Computed values

According to r2SCAN+rVV10, Nb₃Sb₂Te₅ (Pm3̄m) (NM calculation) has a formation enthalpy of -0.49 eV per atom.

According to r2SCAN+rVV10, Cu2HgSnTe4 (I-42m) has an elongation of the Wulff shape of 1, a flatness of the Wulff construction of 1.09, a Wulff area fraction of the main facet family of 31 %, a mean surface energy of the equilibrium morphology of 0.459 J/m², an energy of formation for a particle 5 nanometres in size of -0.058 eV per atom and a sphericity Ψ of the equilibrium particle shape of 0.96.

According to r2SCAN meta-GGA, a (121)-oriented Y₃Zn₄Si₄ surface (Immm) has a vacuum work function of 3.86 eV.

At the r2SCAN meta-GGA level, a (0001)-oriented 2H-MoTe₂ surface (P6₃/mmc) shows an ionisation energy of 5.03 eV. As measured, it has an ionisation energy of 4.9 eV ((0001) face, photoemission).